Within PBEsol, SnSi2Ge3 (P3m1) is found to have a bulk elastic modulus of 68 GPa.
trigonal GaSnSb (P-3m1, no. 164) was studied in r2SCAN+SOC, where its cell volume per atom equals 31 Å³/atom.
monoclinic CaPb2BrCl5 (Cm, no. 8) was studied in r2SCAN (remark: doubtful: it includes the strain energy of another functional's geometry), where its mixing enthalpy with respect to C2/m CaPb2Br6 and C2/m CaPb2Cl6 equals 2.586 meV per atom.
Within r2SCAN+rVV10, trigonal Mn2AlPd9 (P-3m1, no. 164) is found to have an electronic density of states near the Fermi level (within about 0.4 eV) of 0.729 states/eV per atom, a spin polarization near the Fermi level of -10.30 %, a maximum site-projected spin moment of 4.219 μB and a mixing enthalpy with respect to Pm-3m MnPd3 and Pm-3m AlPd3 of 1.043 meV per atom.
Within LDA (VWN), Cu2MnSiSe4 (I-42m) is found to have a maximum site-projected spin moment of 4.243 μB.
AlPbO3 (P-31m) was studied in LDA, where its ΔHf equals -2.1 eV per atom.
rhombohedral NaAg2TlCl6 (R3, no. 146) was studied in PBEsol (remark: without LO-TO splitting), where its highest optical phonon frequency at Γ equals 231 cm-1.
tetragonal AgLa2Y (P4/mmm, no. 123) was studied in OFR2, where its electronic density of states near the Fermi level (within about 0.2 eV) equals 1.175 states/eV per atom.
Within r2SCAN, wurtzite-derived Mg2PN3 (-0.5% [001] uniaxial strain) (remark: without LO-TO splitting) is found to have a highest optical phonon frequency at Γ of 1003 cm-1.
Within PBEsol, monoclinic Ac4Se3STe2 (Cm, no. 8) (ε = +1% along [010], all other strain components zero) is found to have an average nearest-neighbour interatomic distance of 3.077 angstrom, a shortest bond length from S to its first coordination sphere of 2.941 angstrom and a longest S bond length in the first coordination shell of 3.009 angstrom.
Ti2SnPtS8 (P3m1) was studied in HSE06, where its calculated energy gap equals 0.9 eV.
Within HSE06, tetragonal BaFe2PAs (I4mm, no. 107) (+1.5% [100] uniaxial strain) is found to have a calculated energy gap of 0.0 eV.